an O vacancy near the interface of amorphous La2O3 on amorphous HfO2, 2.3 Å into the amorphous La2O3 from interface 1, at a site bonded to 4 La, Fermi level at the VBM of amorphous La2O3, against O2 molecules by r2SCAN meta-GGA (remark: one site in one model; a lower electronic state wasn't relaxed; not converged with the cell's size; not checked against measurements) → ΔE_f, charge state -2 13.33 eV
wurtzite GaN, nearest-neighbor Be_Ga–V_N pair, total magnetic moment 1 μB for q = +1 and 0 μB for q = 0 by HISS (remark: one charge is never the lowest (negative U); from an extrapolated curve; such barriers missed their lab check, and real ones can be far lower) → classical hole trapping barrier from configuration-coordinate potential energy curves, defect charge 0 before capture 0.04 eV